Simulation summary

added carbon atom in amorphous Al<sub>60</sub>Ti<sub>40</sub>, ensemble average over cells, tunneling effects ignored; PBEsol + harmonic transition-state theory on rescaled r2SCAN geometries and vibrations (remark: not checked against measurements; for H in metallic glasses such barriers are mostly above the measured ones; a learned potential made the glass; may be off by several orders of magnitude); log₁₀ D (D in m²/s) at 25 °C: -40.9; log₁₀ D (D in m²/s) at 100 °C: -34.0; log₁₀ D (D in m²/s) at 400 °C: -21.7
Ti<sub>2</sub>CN in No. 141, B<sub>i</sub> migration, along the fastest diffusion direction, in the (001) plane; RPBE + harmonic transition-state theory on rescaled r2SCAN geometries and vibrations (remark: not checked against measurements; most of the impurity would be trapped at vacancies, so a measured diffusivity would be lower); log10 of the diffusion coefficient in m²/s at 100 °C: -22.1; log10 of the diffusion coefficient in m²/s at 400 °C: -15.3; log10 of the diffusion coefficient in m²/s at 800 °C: -12.1; diffusion E<sub>a</sub> (local Arrhenius slope, 400 °C): 1.13 eV; base-10 logarithm of the Arrhenius prefactor for diffusion in m²/s at 400 °C: -6.8
molybdenum mononitride (MoN) in No. 62, C<sub>i</sub> migration, in its stable configuration C displaces N and occupies its site, along [001], where diffusion is fastest; r2SCAN + harmonic transition-state theory (remark: not checked against measurements; a lower path may have been missed; most of the impurity would be trapped at vacancies, so a measured diffusivity would be lower; reaching this path from the most stable site may cost more); log10 of the diffusion coefficient in m²/s at 100 °C: -49.8; log10 of the diffusion coefficient in m²/s at 400 °C: -30.5; log10 of the diffusion coefficient in m²/s at 800 °C: -21.5; diffusion E<sub>a</sub> (local Arrhenius slope, 400 °C): 3.21 eV; base-10 logarithm of the Arrhenius prefactor for diffusion in m²/s at 400 °C: -6.4
Ta4N3 in I4/mmm, F migration by the interstitial mechanism, on the way F takes a site of N and pushes that atom out, in the fastest direction, nearly isotropic; RPBE + harmonic transition-state theory on rescaled r2SCAN geometries and vibrations (remark: not checked against measurements); log10 of the diffusion coefficient in m²/s at 100 °C: -38.4; log10 of the diffusion coefficient in m²/s at 400 °C: -24.1; log10 of the diffusion coefficient in m²/s at 800 °C: -17.6; diffusion E<sub>a</sub> (local Arrhenius slope, 400 °C): 2.36 eV; base-10 logarithm of the Arrhenius prefactor for diffusion in m²/s at 400 °C: -6.5
Mo2C in Pbcn, Cl migration by the interstitial mechanism, in the slowest direction, along [010]; r2SCAN+rVV10 + harmonic transition-state theory on rescaled r2SCAN geometries and vibrations (remark: not checked against measurements; the lowest interstitial has a host atom off its site, which may take a high barrier to reach; in the undisturbed crystal it would dissolve less, bind to vacancies more strongly and perhaps move faster; the small cell strains the saddle, raising its energy; one saddle of the network is mostly a move of host atoms, with an assumed prefactor; most of the impurity would be trapped at vacancies, so a measured diffusivity would be lower; reaching this path from the most stable site may cost more); log10 of the diffusion coefficient in m²/s at 100 °C: -39.3; log10 of the diffusion coefficient in m²/s at 400 °C: -24.7; log10 of the diffusion coefficient in m²/s at 800 °C: -18.0; diffusion E<sub>a</sub> (local Arrhenius slope, 400 °C): 2.42 eV; base-10 logarithm of the Arrhenius prefactor for diffusion in m²/s at 400 °C: -6.6
titanium monocarbide (TiC) in No. 225, I<sub>i</sub> migration, stable configuration: substitutional I on the C sublattice plus the ejected C atom; r2SCAN+rVV10 + harmonic transition-state theory on rescaled r2SCAN geometries and vibrations (remark: not checked against measurements; the small cell strains the interstitial, raising its energy; the small cell strains the saddle, raising its energy; a lower path may have been missed; most of the impurity would be trapped at vacancies, so a measured diffusivity would be lower); log10 of the diffusion coefficient in m²/s at 100 °C: -86.2; log10 of the diffusion coefficient in m²/s at 400 °C: -50.6; log10 of the diffusion coefficient in m²/s at 800 °C: -34.1; diffusion E<sub>a</sub> (local Arrhenius slope, 400 °C): 5.91 eV; base-10 logarithm of the Arrhenius prefactor for diffusion in m²/s at 400 °C: -6.3
purple gold (AuAl<sub>2</sub>) in No. 225, P<sub>i</sub> migration, stable configuration: substitutional P on the Au sublattice plus the ejected Au atom; r2SCAN+rVV10 + harmonic transition-state theory on rescaled r2SCAN geometries and vibrations (remark: not checked against measurements; the lowest interstitial has a host atom off its site, which may take a high barrier to reach; in the undisturbed crystal it would dissolve less, bind to vacancies more strongly and perhaps move faster; most of the impurity would be trapped at vacancies, so a measured diffusivity would be lower; reaching this path from the most stable site may cost more); log10 of the diffusion coefficient in m²/s at 100 °C: -22.4; log10 of the diffusion coefficient in m²/s at 400 °C: -15.4; log10 of the diffusion coefficient in m²/s at 800 °C: -12.1; diffusion E<sub>a</sub> (local Arrhenius slope, 400 °C): 1.18 eV; base-10 logarithm of the Arrhenius prefactor for diffusion in m²/s at 400 °C: -6.5
rhodium monosilicide (RhSi) in No. 62, S<sub>i</sub> migration, via kick-out of Si by S, along the fastest diffusion direction, [010]; r2SCAN+rVV10 + harmonic transition-state theory on rescaled r2SCAN geometries and vibrations (remark: not checked against measurements; most of the impurity would be trapped at vacancies, so a measured diffusivity would be lower); log10 of the diffusion coefficient in m²/s at 100 °C: -24.2; log10 of the diffusion coefficient in m²/s at 400 °C: -16.0; log10 of the diffusion coefficient in m²/s at 800 °C: -12.2; diffusion E<sub>a</sub> (local Arrhenius slope, 400 °C): 1.36 eV; base-10 logarithm of the Arrhenius prefactor for diffusion in m²/s at 400 °C: -5.8
moly disilicide (MoSi<sub>2</sub>) in No. 139, P<sub>i</sub> migration, via kick-out of Si by P, along the fastest diffusion direction, [001]; RPBE + harmonic transition-state theory on rescaled r2SCAN geometries and vibrations (remark: not checked against measurements; most of the impurity would be trapped at vacancies, so a measured diffusivity would be lower); log10 of the diffusion coefficient in m²/s at 100 °C: -22.6; log10 of the diffusion coefficient in m²/s at 400 °C: -15.2; log10 of the diffusion coefficient in m²/s at 800 °C: -11.8; diffusion E<sub>a</sub> (local Arrhenius slope, 400 °C): 1.23 eV; base-10 logarithm of the Arrhenius prefactor for diffusion in m²/s at 400 °C: -6.0
titanium monosilicide (TiSi) in No. 62, Br<sub>i</sub> migration, Br on the Si site with that Si atom displaced, slowest direction, along [001]; r2SCAN + harmonic transition-state theory (remark: not checked against measurements; the lowest interstitial has a host atom off its site, which may take a high barrier to reach; in the undisturbed crystal it would dissolve less, bind to vacancies more strongly and perhaps move faster; the small cell strains the interstitial, raising its energy; the small cell strains the saddle, raising its energy; one saddle of the network is mostly a move of host atoms, with an assumed prefactor; most of the impurity would be trapped at vacancies, so a measured diffusivity would be lower; reaching this path from the most stable site may cost more); log10 of the diffusion coefficient in m²/s at 100 °C: -30.8; log10 of the diffusion coefficient in m²/s at 400 °C: -20.2; log10 of the diffusion coefficient in m²/s at 800 °C: -15.3; diffusion E<sub>a</sub> (local Arrhenius slope, 400 °C): 1.75 eV; base-10 logarithm of the Arrhenius prefactor for diffusion in m²/s at 400 °C: -7.1
IrSi in Pnma, Ar migration by the interstitial mechanism, on the way Ar takes a site of Si and pushes that atom out, in the fastest direction, along [010]; RPBE + harmonic transition-state theory on rescaled r2SCAN geometries and vibrations (remark: not checked against measurements; the small cell strains the interstitial, raising its energy; the small cell strains the saddle, raising its energy; one saddle of the network is mostly a move of host atoms, with an assumed prefactor; a lower path may have been missed; most of the impurity would be trapped at vacancies, so a measured diffusivity would be lower); log10 of the diffusion coefficient in m²/s at 100 °C: -36.3; log10 of the diffusion coefficient in m²/s at 400 °C: -23.4; log10 of the diffusion coefficient in m²/s at 800 °C: -17.4; diffusion E<sub>a</sub> (local Arrhenius slope, 400 °C): 2.16 eV; base-10 logarithm of the Arrhenius prefactor for diffusion in m²/s at 400 °C: -7.2
added carbon atom in amorphous Mo<sub>2</sub>C, ensemble average over cells, tunneling effects ignored; PBEsol + harmonic transition-state theory on rescaled r2SCAN geometries and vibrations (remark: not checked against measurements; a most stable site has a host atom moved to another place, and a lower one may have been missed; mostly host atoms move at a saddle, so the prefactor is poor; exchange with the host's own atoms wasn't searched, and may be easier; for H in metallic glasses such barriers are mostly above the measured ones; a learned potential made the glass; may be off by several orders of magnitude); log₁₀ D (D in m²/s) at 25 °C: -51.7; log₁₀ D (D in m²/s) at 100 °C: -42.6; log₁₀ D (D in m²/s) at 400 °C: -26.6